Computed values

[DFT (PBE)] Ti2NiCoO6 (space group R3): lattice constant a = 5.073 Å, lattice constant c = 13.89 Å
[SevenNet-0 (machine-learned potential)] B20 PtAl (space group P213): volume = 15 Å³/atom